formula & system & theory & remark & ¹⁷O isotropic hfcc [MHz] & principal value of A(¹⁷O) with the smallest magnitude [MHz] & intermediate-magnitude ¹⁷O A-tensor principal component [MHz] & principal ¹⁷O hyperfine coupling constant of largest magnitude [MHz] \\
\hline
a-InGaZnO$_{4}$ at a low density of 4.75 g/cm³ & O atom (neighbours Ga at 1.83 Å (which has 3 O), In at 2.13 Å (5 O), In at 2.15 Å (6 O); 2.91 Å from the defect) at an O vacancy (charge +1; the missing O was bonded to 2 Ga and 1 Zn; nearest metals Ga at 1.7 Å, Ga at 1.9 Å, Zn at 2.3 Å, Ga at 3.6 Å and In at 3.8 Å) & HSE06 on r2SCAN geometries & not checked against measurements; a learned potential made the glass; this form is never the stable one in HSE06 & -36.1 & -23.3 & -23.4 & -61.5 \\
amorphous indium gallium zinc oxide with an atomic ratio of In:Ga:Zn = 1:1:2 & O atom (neighbours Ga at 1.87 Å (which has 4 O), In at 2.06 Å (5 O), In at 2.18 Å (4 O); 2.77 Å from the defect) at an O vacancy (charge +1; the missing O was bonded to 3 In and 1 Zn; nearest metals In at 2.0 Å, Zn at 2.0 Å, In at 2.4 Å, In at 2.8 Å and Zn at 3.7 Å) & r2SCAN meta-GGA & not checked against measurements; a learned potential made the glass; this form is never the stable one in HSE06 & -105 & -93.0 & -93.0 & -129 \\
amorphous indium gallium zinc oxide with an atomic ratio of In:Ga:Zn = 10:1:1 & O atom (neighbours Ga at 1.83 Å (which has 3 O), In at 2.16 Å (5 O), In at 2.29 Å (5 O); 2.95 Å from the defect) at an O vacancy (charge +1; the missing O was bonded to 3 In and 1 Ga; nearest metals Ga at 1.9 Å, In at 2.3 Å, In at 2.5 Å, In at 2.8 Å and In at 3.5 Å) & HSE06 on r2SCAN geometries & not checked against measurements; a learned potential made the glass; this form is never the stable one in HSE06 & -40.6 & -28.2 & -28.6 & -64.9 \\
amorphous Ga-Zn-O with Ga:Zn = 1:5 & O atom (neighbours Ga at 1.89 Å (which has 4 O), Zn at 1.98 Å (4 O), Zn at 2.03 Å (4 O), Zn at 2.10 Å (3 O); 3.37 Å from the defect) at an O vacancy (charge +1; the missing O was bonded to 4 Zn; nearest metals Zn at 1.8 Å, Zn at 2.3 Å, Zn at 2.5 Å, Zn at 2.7 Å and Zn at 3.1 Å) & r2SCAN meta-GGA & not checked against measurements; a learned potential made the glass; it may ionize in a larger cell; this form is never the stable one in HSE06 & -87.0 & -82.0 & -83.0 & -98.0 \\
amorphous indium gallium zinc oxide with an atomic ratio of In:Ga:Zn = 1:2:1 & O atom (neighbours Zn at 1.93 Å (which has 5 O), Zn at 1.99 Å (4 O), Zn at 2.02 Å (4 O), In at 2.22 Å (4 O); 2.91 Å from the defect) at an O vacancy holding one H (charge 0; as H on metal; the missing O was bonded to 1 In, 2 Ga and 1 Zn; nearest metals Ga at 1.7 Å, In at 1.8 Å, Ga at 2.1 Å, Zn at 2.6 Å and Zn at 3.6 Å) & HSE06 on r2SCAN geometries & not checked against measurements; a learned potential made the glass; this form is never the stable one in HSE06 & -38.4 & -29.0 & -29.1 & -57.1 \\
amorphous In-Zn oxide (In:Zn = 1:3) & O atom (neighbours Zn at 2.06 Å (which has 4 O), In at 2.11 Å (5 O), In at 2.25 Å (6 O), In at 2.33 Å (6 O), Zn at 2.50 Å (5 O); H at 2.30 Å; 2.3 Å from the defect) at interstitial H (charge 0; as H on metal; nearest metals Zn at 1.7 Å, Zn at 1.8 Å, Zn at 2.8 Å, Zn at 2.9 Å and In at 2.9 Å) & HSE06 on r2SCAN geometries & a learned potential made the glass; the structure isn't a minimum in HSE06; this form is never the stable one in HSE06 & -38.0 & -20.1 & -20.2 & -73.6 \\
amorphous In-Ga-O with In:Ga = 1:5 & O atom (neighbours Ga at 1.82 Å (which has 3 O), In at 2.14 Å (5 O), In at 2.20 Å (5 O), Ga at 2.34 Å (5 O); 3.16 Å from the defect) at an O vacancy (charge +1; the missing O was bonded to 1 In and 2 Ga; nearest metals Ga at 1.7 Å, In at 1.9 Å, Ga at 2.3 Å, Ga at 3.2 Å and Ga at 3.4 Å) & r2SCAN meta-GGA & not checked against measurements; a learned potential made the glass; this form is never the stable one in HSE06 & -37.3 & -25.4 & -25.6 & -60.8 \\
amorphous Ga-Zn-O with Ga:Zn = 2:1 & O atom (neighbours Ga at 1.79 Å (which has 4 O), Zn at 1.93 Å (4 O), Zn at 1.98 Å (5 O); 2.39 Å from the defect) at interstitial H (charge 0; as H on metal; nearest metals Zn at 1.7 Å, Ga at 1.9 Å, Ga at 2.6 Å, Zn at 2.8 Å and Ga at 3.4 Å) & LAK on r2SCAN geometries & a learned potential made the glass; the structure isn't a minimum in HSE06; this form is never the stable one in HSE06 & -38.1 & -25.3 & -25.5 & -63.5 \\